| compound | system | functional | remark | result |
|---|---|---|---|---|
| the reaction Ni(PF3)4(g) + 1/2 Si2Cl6(g) + 3/2 H2(g) → NiSi(s) + 4 PF3(g) + 3 HCl(g) | - | ωB97M(2) with measured sublimation enthalpies and rev-vdW-DF2's formation energy of the solid | the same calculation in ωB97M-V missed its lab check | ΔH$_{rxn}$(298 K) 4.82 eV |
| amorphous In-Ga-Zn oxide (In:Ga:Zn = 1:4:1) | Ga atom (with a share of the trapped electrons; neighbours O at 1.91, 1.94, 1.96 and 2.17 Å; nearest metal Ga at 2.96 Å; 1.65 Å from the defect) at an O vacancy (charge 0; the missing O was bonded to 3 Ga; nearest metals Ga at 1.5 Å, Ga at 1.7 Å, Ga at 2.3 Å, Ga at 3.1 Å and Zn at 3.1 Å) | r2SCAN | not checked against measurements; a learned potential made the glass; with the core hole its sign may differ | ΔE$_B$(Ga 1s, initial state) with respect to the pristine-film Ga average 0.45 eV; initial-state Ga 1s core-level binding energy shift relative to the same atom in the defect-free structure 0.22 eV |
| wurtzite GaN alloyed with La at 4.17% of the cation sites | stress-free, one quasi-random Ga46La2N48 cell, single domain | HSE06 | the same calculation in r2SCAN+rVV10 missed its lab check | piezoelectric tensor component d$_{33}$ 3.1 pm/V; piezoelectric tensor component d$_{31}$ -1.6 pm/V; piezoelectric tensor component d$_{15}$ -3.8 pm/V; piezoelectric strain coefficient d33,f of a laterally clamped film, along c 2.26 pm/V |
| gaseous WH2F4 | name: tetrafluorodihydridotungsten | binary-encounter-Bethe (BEB) theory on Hartree-Fock orbitals with an ωB97M-V threshold | not checked against measurements; Hartree-Fock's electronic state may differ from DFT's | peak electron-impact TICS 8.00 Å²; electron impact energy at maximum σ$_{ion}$ 114 eV |